Calculated properties

At the DD-r²SCAN level, F on O's site next to Y on Zr's site in monoclinic ZrO2 in P21/c (in its lowest form at each charge) (remark: the supercell may bias an open shell's anisotropy; unreliable, as a carrier is only weakly bound; not checked against measurements) shows a slope of the formation energy with tensile biaxial strain in the (001) plane (charge -1, Fermi level at the valence band top) of -139 meV/% and a slope of the formation energy with tensile strain under uniaxial stress along [100] (charge -1, Fermi level at the valence band top) of -106 meV/%.
At the r2SCAN meta-GGA level, a Zn atom (bonded to 4 O; 2.98 Å from the defect) at an O vacancy (charge 0; the missing O was bonded to 1 Ga and 3 Zn; nearest metals Ga at 1.6 Å, Zn at 1.7 Å, Zn at 1.8 Å, Zn at 2.7 Å and Zn at 3.0 Å) in amorphous In-Ga-Zn-O (In:Ga:Zn = 1:3:6) (remark: such values missed their lab check; a learned potential made the glass) shows a quadrupole coupling C_Q of ⁶⁷Zn of -16.8 MHz and a field-gradient asymmetry η of 0.29.
At the RPBE on r²SCAN geometries level, Ru migration by the vacancy mechanism in TaN in P-62m (on Ta's site, paired with a vacancy of Ta) (remark: not checked against measurements; may not be converged with the cell's size) shows a solute-vacancy binding energy (positive if they attract) of 0.01 eV.
According to HSE06-D3(BJ)//r²SCAN+rVV10, the reaction Ga* + 3 F* + 3 Hacnac(g) → Ga vacancy + Ga(acnac)3(g) + 3 HF(g) (acnac = 4-iminopent-2-en-2-olate) at a top Ga atom (originally bonded to 5 F) on GaF3(01-12) at its fivefold site (2.01 nm² cell) (remark: r2SCAN+rVV10 missed its lab check on which materials etch) has an overall reaction energy per atom removed of 3.48 eV.
According to HSE06 on r²SCAN geometries, an O atom (bonded to 1 In, 1 Ga and 2 Zn; 3.30 Å from the defect) at an O vacancy holding one H (charge +1; as H on metal; the missing O was bonded to 1 Ga and 3 Zn; nearest metals Zn at 1.8 Å, Zn at 1.8 Å, Zn at 2.2 Å, Ga at 2.7 Å and Zn at 3.3 Å) in amorphous In-Ga-Zn-O (In:Ga:Zn = 1:1:2) (remark: such values missed their lab check; a learned potential made the glass) has a quadrupole coupling C_Q of ¹⁷O of 2.92 MHz.
According to ωB97X-D3(BJ), the transition state for the gas-phase ligand-exchange reaction RuCl4 + SiH(CH3)3 → RuHCl3 + SiCl(CH3)3 (singlet pathway) has a magnitude of the imaginary frequency of 198 cm-1, a Ru-Si distance (additional bond between the two reactants) of 3.07 Å, a Ru-Si Mayer bond order (additional bond between the two reactants) of 0.15 and a total Hirshfeld charge on the first reactant's atoms of -0.17 e.
At the HSE06 on r²SCAN geometries level, an O atom (bonded to 1 Ga and 2 Zn; 3.01 Å from the defect) at an O vacancy (charge 0; the missing O was bonded to 1 Ga and 2 Zn; nearest metals Ga at 1.5 Å, Zn at 1.5 Å, Zn at 2.1 Å, Ga at 3.2 Å and Zn at 3.4 Å) in amorphous Ga-Zn-O with Ga:Zn = 1:2 (remark: such values missed their lab check; a learned potential made the glass) shows a quadrupole coupling C_Q of ¹⁷O of 3.92 MHz.
At the optB86b-vdW level, a WS<sub>2</sub>/MoS<sub>2</sub>/WS<sub>2</sub> trilayer with AbA BcB AbA stacking (bottom to top) (bottom-up stacking notation, uppercase anions, strained into a commensurate 1×1 cell) (remark: not checked against measurements; this method probably binds layers somewhat too strongly) shows an interlayer binding energy (per interface) of 25.19 meV/Å².
According to LAK on r²SCAN geometries, an O atom (bonded to 2 In, 1 Ga and 1 Zn; to 2 In and 1 Ga without the defect; 3.25 Å from the defect) at interstitial H (charge +1; as a hydroxyl; nearest metals Ga at 2.5 Å, Zn at 2.5 Å, Zn at 2.6 Å, In at 2.8 Å and Ga at 3.0 Å) in amorphous In-Ga-Zn oxide (In:Ga:Zn = 1:2:1) (remark: such values missed their lab check; a learned potential made the glass) has a quadrupole coupling C_Q of ¹⁷O of 2.23 MHz.
At the rev-vdW-DF2 level, the (100) face of molybdenum with one hydrogen atom incorporated substitutionally in its first atomic layer (H in a side position in the vacancy, including vacancy formation) (remark: metastable, as the impurity lies lower away from the site) shows a height of H above the clean surface's top atoms of -0.18 Å, a displacement of H from the lattice site of 1.48 Å, a distance from H to the nearest Mo of 1.92 Å, a Bader charge of H of -0.39 e and a largest displacement of a host atom of 0.33 Å.
According to DFT (PBEsol), Mg_2/NH-TiN(111) (full NH layer on the next N sites) (putative global minimum, unreacted with the surface) (remark: the same calculation in r2SCAN+rVV10 missed its lab check; an idealized termination) has a binding energy per atom against isolated adatoms (positive if bound) of 0.08 eV, an energy to detach one atom as an isolated adatom of 0.16 eV, an energy per atom relative to the bulk metal of 0.03 eV and a binding energy per atom against free atoms (positive if bound) of 1.69 eV.
According to r2SCAN meta-GGA, an O atom (bonded to 2 In and 1 Zn; 3.06 Å from the defect) at an O vacancy (charge +2; the missing O was bonded to 2 In and 1 Zn; nearest metals Zn at 2.2 Å, In at 2.6 Å, In at 2.6 Å, Zn at 2.9 Å and In at 3.1 Å) in amorphous In-Ga-Zn-O (In:Ga:Zn = 3:1:2) (remark: such values missed their lab check; a learned potential made the glass) has a quadrupole coupling C_Q of ¹⁷O of 5.42 MHz and a field-gradient asymmetry η of 0.66.